Computed values

an O vacancy near the interface of amorphous Al2O3 on amorphous SiO2, 2.6 Å into the amorphous Al2O3 from interface 1, at a site bonded to 3 Al / HSE (remark: one site in one model; shallow levels aren't counted; a nearby site is lower; a lower state of another sort isn't counted; a lower structure may be missing) / stable charge state q at E$_F$ = E$_V$ (amorphous Al$_2$O$_3$) 2 e / stable defect charge for the Fermi level at the bottom of the conduction band of amorphous Al$_2$O$_3$ 0.00 e